DFT results

crystal; symmetry; case; method; remark; result; experiment
Zr6GeSb2; P-62c, #190; -; PET-MAD-S 1.6 (machine-learned potential); doubtful: a label or description may not fit the structure that was computed; total energy minus that of the P-62m configuration in which 50% of pairs are unlike 78.09 meV/atom; -
PbTl5Au6Ba2; Pm, #6; -; DFT-r2SCAN; -; heat of formation -0.39 eV per atom; -
Mn2Ga2Si; P-3m1; spins alternating (11-20) planes; vdW-DF2; doubtful: it includes the strain energy of another functional's geometry; energy relative to the FM-initialized state 136.0 meV per Mn atom; -
Ru3CrV4; P4/mmm, #123; -; DFT-PBEsol; -; "D_calc 9.066 g/cm3; avg. NN distance r_NN 2.532 Å; a 2.933 Å; c lattice constant 11.90 Å; mean distance between the Ru site and its first-shell neighbors 2.699 Å"; -
GaInZnSe2Te2; C2, #5; -; PET-OMat-S (machine-learned potential); -; minimum optical phonon frequency ω_min at the Γ point (imaginary modes negative) 54.34 1/cm; -
bromine(V) fluoride; Cmc21, #36; -; HSE06+D3; -; "c lattice constant 7.801 Å; D_calc 3.146 g/cm3; avg. NN distance r_NN 1.756 Å"; density = 3.09 g/cm³ (212 K)
Cu2LaMgSb2; P-3m1, #164; -; DFT-r2SCAN; -; average volume per atom 21.7 Å3/atom; -
alpha-Ti; P63/mmc; +2.25% shear strain between [0001] and [11-20]; SG4; doubtful: the average over energy may be far from the value at the Fermi level itself, and can even change the other way; average DOS within approximately ±0.2 eV of the Fermi level 1.123 states/eV per atom; -
ScIn3AlN5; Imm2; -; DD-PBE0; -; theoretical bandgap energy 1.54 eV; -
alpha′-digallium trisulfide; Cc, #9; [001], [010] shear strain component = +1.12%; DFT-HSE06; -; effective mass of electrons 0.28 m₀; -
Sn3SSe3Te2; P3m1; P3m1 order with 0% unlike pairs; r2SCAN+D3(BJ); -; "D_calc 5.867 g/cm3; avg. NN distance r_NN 2.750 Å; a 3.888 Å; c lattice constant 38.07 Å"; -
Al2Cu2AgNi3; Pmmm, #47; -; DFT (LDA); -; average volume per atom 11.7 Å3/atom; -